the gas-phase reaction Pb(NEt2)2 → PbH(NEt2) + EtN=CHMe by transition-state theory on r²SCAN-D4//PBE0-D3(BJ) (remark: not checked against measurements) -> log10 k∞ (s⁻¹) at 200 °C 1.8, log10 k∞ (s⁻¹) at 300 °C 3.9, log10 k∞ (s⁻¹) at 400 °C 5.3
the gas-phase reaction Zr(nBu)(NMe2)3 → ZrH(NMe2)3 + C4H8, C4H8: 1-butene by transition-state theory on ωB97M(2)//PBE0-D3(BJ) (remark: not checked against measurements) -> log10 k∞ (s⁻¹) at 200 °C -1.7, log10 k∞ (s⁻¹) at 300 °C 0.8, log10 k∞ (s⁻¹) at 400 °C 2.6
the gas-phase reaction Sn(tBu)(NMe2)3 → SnH(NMe2)3 + Me2C=CH2 by transition-state theory on PBE0-D3(BJ) (remark: not checked against measurements) -> log10 k∞ (s⁻¹) at 200 °C -19.6, log10 k∞ (s⁻¹) at 300 °C -13.8, log10 k∞ (s⁻¹) at 400 °C -9.7
gas-phase reaction Si(nBu)(NMe2)3 → SiH(NMe2)3 + C4H8, C4H8: 1-butene by transition-state theory on ωB97M-V//PBE0-D3(BJ) (remark: not checked against measurements) -> log10 k∞ (s⁻¹) at 200 °C -25.1, log10 k∞ (s⁻¹) at 300 °C -18.5, log10 k∞ (s⁻¹) at 400 °C -13.8
gas-phase reaction SiH3(OiPr) → SiH2 + iPrOH by transition-state theory on CCSD(T)//PBE0-D3(BJ) (remark: not checked against measurements) -> log10 k∞ (s⁻¹) at 200 °C -22.1, log10 k∞ (s⁻¹) at 300 °C -15.9, log10 k∞ (s⁻¹) at 400 °C -11.6
the gas-phase reaction Pb(OMe)4 → PbH(OMe)3 + HCHO by transition-state theory on ωB97M(2)//PBE0-D3(BJ) (remark: not checked against measurements) -> log10 k∞ (s⁻¹) at 200 °C -8.5, log10 k∞ (s⁻¹) at 300 °C -4.7, log10 k∞ (s⁻¹) at 400 °C -2.0
gas-phase reaction BMe2(NEt2) → BHMe2 + EtN=CHMe by transition-state theory on r²SCAN-D4//PBE0-D3(BJ) (remark: not checked against measurements) -> log10 k∞ (s⁻¹) at 200 °C -11.5, log10 k∞ (s⁻¹) at 300 °C -7.1, log10 k∞ (s⁻¹) at 400 °C -4.0
the gas-phase reaction V(tBu)4 → VH(tBu)3 + Me2C=CH2 by transition-state theory on ωB97M-V//PBE0-D3(BJ) (remark: not checked against measurements) -> log10 k∞ (s⁻¹) at 200 °C -2.5, log10 k∞ (s⁻¹) at 300 °C 0.1, log10 k∞ (s⁻¹) at 400 °C 1.9
the gas-phase reaction TiHI3 → TiI2 + HI by transition-state theory on r²SCAN-D4//PBE0-D3(BJ) (remark: not checked against measurements; the saddle lies below the separated products; the functionals disagree widely; the program warned about an electronic state; the products need a change of spin) -> log10 k∞ (s⁻¹) at 200 °C -9.7, log10 k∞ (s⁻¹) at 300 °C -5.5, log10 k∞ (s⁻¹) at 400 °C -2.5
gas-phase reaction Al(iPr)3 → AlH(iPr)2 + propene by transition-state theory on r²SCAN-D4//PBE0-D3(BJ) (remark: not checked against measurements; the saddle lies below the separated products) -> log10 k∞ (s⁻¹) at 200 °C 1.4, log10 k∞ (s⁻¹) at 300 °C 3.3, log10 k∞ (s⁻¹) at 400 °C 4.7
gas-phase reaction BiH2(NiPr2) → BiH3 + iPrN=CMe2 by transition-state theory on PBE0-D3(BJ) (remark: not checked against measurements) -> log10 k∞ (s⁻¹) at 200 °C -11.6, log10 k∞ (s⁻¹) at 300 °C -7.2, log10 k∞ (s⁻¹) at 400 °C -4.1
gas-phase reaction SnCl3(OEt) → SnHCl3 + MeCHO by transition-state theory on ωB97M-V//PBE0-D3(BJ) (remark: not checked against measurements) -> log10 k∞ (s⁻¹) at 200 °C -9.8, log10 k∞ (s⁻¹) at 300 °C -5.7, log10 k∞ (s⁻¹) at 400 °C -2.8